First-principles data

According to HSE06//r2SCAN+rVV10, the reaction O(surface) + 2 HF(g) → 2 F(surface) + H2O(g) on initially bare SrO-terminated tetragonal SrTiO3(001) surface with 2 F in place of each of 5.0 O per nm² (surface area of 1.21 nm² per cell) (remark: not checked against measurements; a rebuilt layer, which a real surface needn't reach) has a mean differential reaction energy over the range from zero to this coverage of -2.59 eV and a mean reaction energy between 2.5 nm⁻² and this coverage of -2.66 eV.